Calculated properties

crystal  symmetry  case  method  specific surface energy [J/m²]
Ti3Mn2Rh  P4/mmm  (100) surface  r²SCAN  2.1
Ba6Y2Al4O15  P2/c  (001) surface  r²SCAN  1.1